otherwise clean Si(111)-(2×2) with adatoms, reaction I* + H* → HI(g) (recombinative desorption) at an adatom and the nearest rest atom (Si-I and Ge-H), 1.54 nm² cell by r2SCAN+rVV10 (remark: not checked against measurements) -> reaction energy (to the separated products) 2.27 eV
reaction Ru(C2H5)Cp(CO)2* → Ru(C2H4)Cp(CO)2* + H* on Ru(0001) precovered with 5.0 O per nm², 1.59 nm² cell by harmonic transition-state theory on r2SCAN+rVV10//rev-vdW-DF2 (remark: the same calculation in rev-vdW-DF2 missed its lab check on clean surfaces' barriers; may be too fast, as any rise to the separated fragments isn't counted) -> log10 of the forward rate constant in s⁻¹ (200 °C) 4.1, log10 of the forward rate constant in s⁻¹ (300 °C) 5.5, log10 of the forward rate constant in s⁻¹ (400 °C) 6.4
CF3C(O)2CC(CF3)O adsorbed on Rh(100) by rev-vdW-DF2 -> net Bader charge on the adsorbate -1.57 e, work function change on adsorption (one adsorbate per 1.82 nm²) 0.45 eV, highest harmonic wavenumber of the adsorbate 1338 cm-1
a Si dangling bond (backed by two Si and one Ge) near the interface of SiO2 on Si0.5Ge0.5(001) strained to Si, 0.8 Å into the Si0.5Ge0.5 from interface 2, total charge 0, reaction: Si-H + HF → Si-F + H2 by r2SCAN+rVV10 (remark: one path at one site in one model; the reactants have a lower arrangement; not checked against measurements) -> forward barrier 1.40 eV, reaction energy (final less initial state) -0.34 eV
transition state for diffusion of N into the Si/Ti-terminated C54-TiSi2(131) surface, axes a < b < c, 1.4 N atoms/nm², between its most stable site up to 2.15 Å deep and that 2.15 to 4.3 Å deep by rev-vdW-DF2 -> height of N above the clean surface's top atoms -3.29 Å, distance from N to the nearest Si 1.87 Å, distance from N to the nearest Ti 1.91 Å, Bader charge of N -1.81 e
α-AlF₃(011̄2) at the hexacoordinated surface site, ligand transfer F* + Si(CH3)3(NMe2) → NMe2* + SiF(CH3)3, which hands NMe2 to a top Al atom (originally bonded to 6 F), 1.92 nm² cell by HSE06-D3(BJ)//r2SCAN+rVV10 (remark: r2SCAN+rVV10 missed its lab check on barriers; a higher saddle may lie on the way; the barrier may be largely the molecule's release from another site) -> activation barrier (from the adsorbed state) 1.07 eV, transition-state energy (relative to the separated reactants) -0.27 eV, reverse barrier (from the adsorbed products) 0.99 eV, overall barrier (largest rise from any state to a later one, desorption included) 1.62 eV
interstitial O defect in the near-interface region of a SiO₂/4H-SiC(112̄0) stack, 7.4 Å into the 4H-SiC from interface 2, bonded to 1 C + 1 Si at charge 0, bonded to 4 Si at charge -2 by TASK (remark: one site in one model; the same calculation in HSE06 missed its lab check) -> effective correlation energy U (charge -1) -2.28 eV
SiH₃Cl(ads) → SiH₃(ads) + Cl(ads) over F-precovered (12.3 per nm²) Ru/Si-terminated RuSi(110) of the CsCl type, 0.97 nm² cell by rev-vdW-DF2 (remark: this method missed its lab check on clean surfaces' barriers; the surface itself rearranges; the layer rearranges into a lower form than its reference; the layer has a lower arrangement that the search missed; the barrier may be far too high, as the path may not begin at the reactant's lowest pose; counts from the reactant's rearranged layer; the top may be too high, as its layer is in a higher form than the reactant's; may include a further rebuilding of the surface; only an estimate, as no saddle converged) -> reverse activation barrier from the separately adsorbed products 1.15 eV